With r²SCAN, we obtain for cubic SnRuMn₂ in No. 216 ((111) biaxial strain, ε∥ = -1.5%, ε⊥ = 0) a mean distance to the nearest neighbour of 2.694 Å, a shortest distance from Sn to its first shell of neighbours of 2.699 Å and a longest distance from Sn to its first shell of neighbours of 2.725 Å. With PBEsol+SOC, we obtain for IrAgNiCo in No. 25 a density of states within about 0.2 eV of the Fermi level of 1.357 states/eV per atom, a largest spin moment on one atom of 1.686 μB and a largest orbital moment on one atom, in size of 0.078 μB. With r²SCAN, we obtain for Ge₃TiO₈ in No. 47 (constrained to the Ge₃SiO₈ lattice) a mean distance to the nearest neighbour of 1.849 Å and a mean distance from the Ti site to its 6 nearest neighbours of 1.891 Å. Calculations on MoW₂TaP₄ in No. 25 with optB88-vdW yield a density of states within about 0.2 eV of the Fermi level of 0.471 states/eV per atom. With HSE, we obtain for CuSr₂Si in No. 160 (constrained to the Sr₂CuGa lattice) a calculated band gap of 0.00 eV. Calculations on Zn₂Mg₃ in No. 71 with LDA yield a density of states within about 0.4 eV of the Fermi level of 0.312 states/eV per atom. Calculations on Zr₃Ti₂S₄Se₆ in No. 156 with LDA (remark: doubtful: it includes the strain energy of another functional's geometry) yield an energy of formation of -1.33 eV per atom. Calculations on Nb4AsP3 in C2 with r²SCAN yield a mean distance from As to its 6 nearest neighbours of 2.584 Å and a mean distance from P to its 6 nearest neighbours of 2.556 Å.